DFT results

Within r²SCAN, niobium incorporated on the copper sublattice in Al2Cu in I4/mcm, no. 140 is found to have a relaxation volume in a 192-site supercell of 15.6 Å^3, a minimum interatomic distance between the defect atom and Cu of 2.49 Å and a net atomic charge of the Nb defect atom from Bader analysis of -0.85 e.
Si on La's site next to interstitial O in hexagonal La2O3 in P-3m1 (in its lowest form at each charge) was studied in DD-r²SCAN (remark: the pair may not be bound; not checked against measurements), where its trace of the relaxation volume tensor for q = +1, EF at the VBM equals 10.3 Å^3, its ΔV_rel (q = +1, EF = EC) equals 10.8 Å^3, its change in formation energy per unit tensile biaxial strain in the (001) plane for charge state +1 with the Fermi level at the valence band maximum equals 209 meV/%, its strain derivative of the defect formation energy for uniaxial stress along [100] (tensile strain positive), charge state +1, EF at the VBM, minimum over defect orientations equals -26 meV/% and its max. dE_f/dε over orientations (uniaxial stress ∥ [100], tensile ε > 0, q = +1, EF = E_VBM) equals 74 meV/%.
The vanadium interstitial in 4H-CSi (in the lowest form on its migration path) was studied in HSE06 (remark: not checked against measurements), where its trace of the relaxation volume tensor for q = +2, EF at the VBM equals 10.0 Å^3 and its ΔV_rel (q = +2, EF = EC) equals 10.7 Å^3.
A nitrogen substitutional next to a nitrogen substitutional in diamond (C) (in its lowest form at each charge) was studied in DD-r²SCAN, where its relaxation volume of the defect with charge 0 equals 1.3 Å^3, its rate of change of formation energy with (001) in-plane biaxial tensile strain at charge 0 equals -70 meV/%, its strain derivative of the defect formation energy for uniaxial stress along [110] (tensile strain positive), charge state 0, minimum over defect orientations equals -160 meV/% and its rate of change of the formation energy with uniaxial-stress tensile strain along [110], q = 0, highest value over orientations equals 91 meV/%.